Calculated properties

F2 adsorbate on the (110) face of fluorinated rutile SnO2, 4.7 terminal F/nm² and 4.7 bridging F/nm², coverage 0.78 per nm², intact / r2SCAN+rVV10 / shortest nonbonded distance from adsorbate F to surface Sn 3.49 Å / largest change in F-F bond length on adsorption 0.005 Å